Simulation summary

Within CCSD(T)//PBE0-D3(BJ), the gas-phase reaction cymene → cyclo[C(CH3)CHCHC(CHCH3)CHCH] + CH3 (cymene: p-cymene) is found to have a ΔH_rxn at 298 K of 319.3 kJ mol⁻¹. Within ωB97M-V//ωB97X-D3(BJ), electron-impact ion-pair formation from gas-phase SF4 giving SF3⁺ and F⁻ (remark: not checked against measurements) is found to have a 0 K thermochemical threshold energy of 8.99 eV. polar orthorhombic (Pca21) ZrO2 with Cd on 3.12% of the cation sites and compensating vacancies on 1.56% of the O sites (stress-free, one quasi-random Zr31CdO63 cell, single domain, axis 1 the long one and 3 along the polarization as counted from fluorite) was studied in HSE06 (remark: not checked against measurements), where its C44 equals 83 GPa, its C55 equals 75 GPa and its C66 equals 111 GPa. A C atom (in C5H9N2, which has no bond to the surface; bonded to H, C and N; one of 2 alike) of reacted 1,3-dimethylimidazol-2-ylidene (turned into C5H9N2 (with H from the slab, with no bond to the surface)) on Si(100)-(2×1), with one OH and one H on each dimer, and every OH on the same side of the row (coverage 0.85 per nm²) was studied in PBEsol ΔSCF on r2SCAN+rVV10 geometries (remark: not checked against measurements; other products may be lower; less sure, as electrons probably drifted into a level that the hole pulls down), where its core-level C 1s binding-energy shift (relative to C bonded to H, C and N in gaseous IMe) equals 0.72 eV. gaseous SnCl(NH2) (name: amidochlorotin) was studied in PBE0-D3(BJ)//ωB97X-D3(BJ) (remark: not checked against measurements), where its vertical ionisation energy (VIE) equals 9.55 eV, its ionization energy (adiabatic) equals 8.94 eV, its E(neutral) − E(anion) with both at the neutral equilibrium geometry equals 0.49 eV, its electron affinity (adiabatic) equals 0.88 eV and its anion vertical electron detachment energy (VEDE) equals 1.44 eV. Within r²SCAN, an In atom (bonded to 5 O; to 6 O without the defect; 2.54 Å from the defect) at an O vacancy holding one H (charge +1; as H on metal; the missing O was bonded to 3 In and 1 Zn; nearest metals Zn at 1.8 Å, In at 2.2 Å, In at 2.3 Å, In at 2.5 Å and Zn at 3.0 Å) in InGaZnO4 in the amorphous state (remark: such values missed their lab check, which had only other elements; a learned potential made the glass) is found to have a ¹¹⁵In NMR quadrupolar coupling parameter C_Q of 191 MHz and an asymmetry parameter of the nuclear quadrupole interaction of 0.29. An O atom (neighbours Zn at 1.99 Å (which has 4 O), Zn at 2.01 Å (5 O), In at 2.08 Å (6 O), Zn at 2.10 Å (5 O); H at 2.04 Å; 2.04 Å from the defect) at interstitial H (charge 0; as H on metal; nearest metals Zn at 1.7 Å, Zn at 1.9 Å, Zn at 2.7 Å, In at 3.0 Å and Zn at 3.1 Å) in non-crystalline In–Ga–Zn oxide with [In]:[Ga]:[Zn] = 3:1:2 was studied in r²SCAN (remark: a learned potential made the glass; the structure isn't a minimum in HSE06; this form is never the stable one in HSE06), where its A_iso(¹⁷O) equals -74.0 MHz, its oxygen-17 principal hyperfine parameter A of smallest magnitude equals -55.0 MHz, its ¹⁷O hyperfine tensor eigenvalue of second-largest magnitude equals -55.0 MHz and its principal value of A(¹⁷O) with the largest magnitude equals -113 MHz. Within detailed balance with unit sticking on RPBE//rev-vdW-DF2, CH2CCHCCH on Mo(110) (remark: the same calculation in rev-vdW-DF2 missed its lab check on binding energies) is found to have a log10(k_des/s⁻¹) at 200 °C of -27.6, a log10(k_des/s⁻¹) at 300 °C of -19.2 and a log10(k_des/s⁻¹) at 400 °C of -13.4. a molecule of C3H3NS in an aqueous environment (singlet; ligand, in any protonation state: thiazole) was studied in ωB97M-V/SMD//B3LYP-D4 with no outer waters, where its IAO partial charge of the most negatively charged donor atom equals -0.42 e. Within RPBE//rev-vdW-DF2, Ru(0001) with adsorbed cyclo-C(C)CCHC(CC)CHCH (remark: the same calculation in rev-vdW-DF2 missed its lab check) is found to have a ΔE_form (ref. CH4(g) and H2(g)) of 13.24 eV. Within a collision-limit estimate on CCSD(T)//PBE0-D3(BJ), the gas-phase reaction Bi(iBu)3 → Bi(iBu)2 + iBu (remark: not checked against measurements) is found to have an upper bound on log10(k∞/s⁻¹) at 200 °C of -2.5, an upper bound on log10(k∞/s⁻¹) at 300 °C of 1.6 and an upper bound on log10(k∞/s⁻¹) at 400 °C of 4.5. An inhibitor layer of 1,3-dimethylimidazol-2-ylidene (bound by IMe → C5H7N2* + ½ H2) on clean TiN(100) (simulation cell cross-section 1.78 nm²) was studied in optB88-vdW//r2SCAN+rVV10 (remark: r2SCAN+rVV10 missed its lab check on layers' densities and losses), where its saturation density of molecules, until sites are exhausted or further molecules bind over 0.5 eV more weakly than the first equals 3.4 molecules per nm². Within r2SCAN+rVV10//rev-vdW-DF2, IrCp adsorbed on Ir(211) (remark: the same calculation in rev-vdW-DF2 missed its lab check) is found to have a reaction energy of formation from solid iridium, gaseous CH4 and gaseous H2 of 4.12 eV. Within HSE06-D3(BJ)//r2SCAN+rVV10, the reaction O-H* + Ru(EtCp)2 → O-Ru(EtCp)* + EtCpH (Ru(EtCp)2 = bis(ethylcyclopentadienyl)ruthenium) at a full inhibitor layer of trimethoxy(propyl)silane (bound by Si(nPr)(OMe)3 + H* → SiC5H13O2* + CH4O; 2.5 per nm²), less one molecule per cell, on amorphous HfO2 surface with an OH density of 6.7 nm⁻² (simulation cell cross-section 1.19 nm²) (remark: not checked against measurements; a surface atom is drawn up, over an unknown barrier; one patch of a glass that a learned potential made; the separated products may be too high) is found to have a reaction energy from the separated reactants to the separated products of 3.20 eV. Within detailed balance with unit sticking on rev-vdW-DF2, SiBr3N(CH3)2 adsorbed on C54-TiSi2(111) with Si termination (remark: this method missed its lab check on binding energies) is found to have a log10(k_des/s⁻¹) at 200 °C of 11.2, a log10(k_des/s⁻¹) at 300 °C of 12.4 and a log10(k_des/s⁻¹) at 400 °C of 13.2. Within r²SCAN, chlorine replacing carbon (Cl_C) in rock-salt titanium(IV) carbide (remark: not checked against measurements) is found to have a relaxation volume ΔV_rel of 10.3 Å3, a dE_f/dε for biaxial strain in the (001) plane, tension positive of -256 meV/% and a strain coefficient of the formation energy for uniaxial stress along [100], tension positive of -103 meV/%. An O atom (bonded to 1 In, 1 Ga and 1 Zn; 3.13 Å from the defect) at interstitial H (charge -1; as H on metal; nearest metals Zn at 1.8 Å, In at 1.9 Å, Zn at 2.4 Å, In at 3.3 Å and Zn at 3.4 Å) in non-crystalline In–Ga–Zn oxide with [In]:[Ga]:[Zn] = 2:1:2 was studied in HSE06 on r2SCAN geometries (remark: such values missed their lab check; a learned potential made the glass; usually not the lowest form at this charge), where its C_Q(¹⁷O) equals 4.49 MHz. the gas-phase dissociative electron attachment e⁻ + BMe(OH)2 → B(OH)2⁻ + CH3 was studied in ωB97M-V//ωB97X-D3(BJ) (remark: not checked against measurements), where its 0 K thermochemical threshold energy equals 4.00 eV. Within rev-vdW-DF2, a 5-atom Pd cluster on bare GaN(10-10) (lowest form found, unreacted with the surface) (remark: the same calculation in r2SCAN+rVV10 missed its lab check) is found to have a per-atom dissociation energy of the supported cluster into isolated adatoms of 0.48 eV, an energy to remove one atom from the cluster as an isolated adatom of 0.98 eV, an energy per metal atom referenced to the bulk phase of the metal of 0.84 eV, an average binding energy per atom of the supported cluster, free-atom reference (positive = bound) of 3.19 eV and an energy required to break up into separate 3- and 2-atom clusters on the surface of 1.32 eV. Within r²SCAN, molybdenum replacing scandium (Mo_Sc) in scandium trialuminide (space group Pm-3m) is found to have a defect relaxation volume (216-site supercell) of -10.8 Å3, a d_min(defect–Al) of 2.84 Å and a Bader net charge of the molybdenum atom forming the defect of -1.27 e. Within r2SCAN-D4//ωB97X-D3(BJ), the gas-phase dissociative electron attachment e⁻ + Et2O → OEt⁻ + C2H5 (parent molecule: diethyl ether) (remark: not checked against measurements) is found to have a 0 K thermochemical threshold energy of 1.68 eV. Within harmonic transition-state theory on rev-vdW-DF2, acac(ads) + H2O(ads) → Hacac(ads) + OH(ads) on Rh(111) (Hacac: acetylacetone (enol), acac: acetylacetonate) (remark: this method missed its lab check on barriers; the saddle is mainly another motion than the bond's breaking) is found to have a log10 k_fwd (s⁻¹ per site, unit coverages) at 200 °C of 8.1, a log10 k_fwd (s⁻¹ per site, unit coverages) at 300 °C of 8.5, a log10 k_fwd (s⁻¹ per site, unit coverages) at 400 °C of 8.8 and a log10 of the backward rate constant in site⁻¹ s⁻¹ at 300 °C and unit coverages of 10.9. Within r2SCAN-D4/SMD//B3LYP-D4, the aqueous cleavage of the Si-O bond of SiF3-OSO2OH (a cluster model of SiO2 in sulfuric acid) by H3PO4 (3 further explicit waters, etchant at 1 mol/L, associative path) (remark: this method missed its lab check; the change with temperature is unreliable) is found to have a log10(k_Eyring/s⁻¹) per bond at 80 °C with 1 mol/L etchant of 8.2 and a log10(k_Eyring/s⁻¹) per bond at 160 °C with 1 mol/L etchant of 9.2. Within LAK ΔSCF on r2SCAN geometries, the nearest metal to an H on metal at an O vacancy holding one H (charge +1) in non-crystalline In–Ga–Zn oxide with [In]:[Ga]:[Zn] = 5:1:6 (remark: not checked against measurements; a learned potential made the glass; some sites include a lasting rearrangement of the glass) is found to have a 1σ spread of the Zn 2p core-level binding-energy shift over 4 sites where that atom is Zn of 0.13 eV.